Co2HfSnO6 (cobalt hafnium tin oxide) [P3, No. 143]; r2SCAN+U+rVV10; formation energy per atom -2.22 eV atom⁻¹
Mn2(SO4)3 [P-1]; r2SCAN+U+rVV10; formation energy per atom -1.64 eV atom⁻¹ [experiment: Mn2(SO4)3 (phase not stated): formation enthalpy = -666.9 kcal/mol, or -1.701 eV/atom (298 K)]
BaAu2GeS4 [Pban]; r²SCAN; formation energy per atom -0.85 eV atom⁻¹
TiFeRh3ZnAl2 [Pmm2]; r²SCAN; formation energy per atom -0.77 eV atom⁻¹
MoMnC (molybdenum manganese carbide) [P21/c, No. 14]; PBEsol; formation energy per atom -0.09 eV atom⁻¹
ZnFeOCl3 [P21, No. 4]; r2SCAN+U+rVV10; formation energy per atom -1.30 eV atom⁻¹
PCl5 [P4/nmm]; r2SCAN+rVV10; formation energy per atom -0.79 eV atom⁻¹ [experiment: PCl5 (P4/n): formation enthalpy = -106 kcal/mol (relative to white phosphorus)]
Be3Bi2P4 (beryllium bismuth phosphide) [P1, No. 1]; r2SCAN+rVV10; formation energy per atom -0.24 eV atom⁻¹
Mn-Ir compound MnIr [I41/amd, No. 141]; r²SCAN; formation energy per atom -0.37 eV atom⁻¹
Ni3RuSb3 [Cmcm]; r2SCAN+rVV10; formation energy per atom -0.11 eV atom⁻¹
Sc4NbS8 (scandium niobium sulfide) [R-3m, No. 166]; r²SCAN; formation energy per atom -1.84 eV atom⁻¹
Ge2WN4 [P63/mmc], no spin; r²SCAN; formation energy per atom -0.35 eV atom⁻¹
MgSiO2(CO3) [P1]; r2SCAN+rVV10; formation energy per atom -2.51 eV atom⁻¹
TaMn2C2 (tantalum manganese carbide) [R-3m, No. 166]; PBEsol; formation energy per atom -0.21 eV atom⁻¹
NiNbF8 [C2/m]; r2SCAN+U+rVV10; formation energy per atom -2.64 eV atom⁻¹
Lu2Zn2O5 [P21/c]; r²SCAN; formation energy per atom -2.81 eV atom⁻¹